Compound & Symmetry & System & Theory & Density of states within about 0.2 eV of the Fermi level [states/eV per atom] \\
\hline
fluorite-type PtAl2(111) surface & Fm-3m, cubic & film 13.6 angstroms in thickness & DFT-PBEsol & 0.459 \\